{"compound": "4H-SiC", "system": "Pd substitutional on C (Pd_C), polytype 4H, site C_h, q = +2, carrier scattering excluded, direction-averaged", "method": "r2SCAN + T-matrix and Boltzmann transport", "remark": "this method missed its lab check on dopants that give free carriers; the defect's scattering is probably a little low", "lattice contribution to the thermal conductivity at 300 K with 1 × 10¹⁷ defects per cm³ [W/(m K)]": 424, "lattice thermal conductivity κL (300 K, 1e18 defects/cm³) [W/(m K)]": 402, "lattice heat conductivity for 1 × 10¹⁹ defects per cubic centimeter at 300 K [W/(m K)]": 329, "phonon thermal conductivity at 300 K and a defect density of 1 × 10²⁰ cm⁻³ [W/(m K)]": 156}
{"compound": "beta-Si3N4", "space_group": "P63/m", "system": "Y substitutional on Si (Y_Si), defect charge -1, conc. 1E20 cm-3, w/o free-carrier scattering, directional avg.", "method": "PBEsol (partly with r2SCAN force constants) + T-matrix and Boltzmann transport", "remark": "the same calculation in r2SCAN missed its lab check on dopants that give free carriers; this method makes the pure crystal's conductivity far too high", "phonon thermal conductivity at 300 K with the defect's mass mismatch but unchanged force constants [W/(m K)]": 88.5}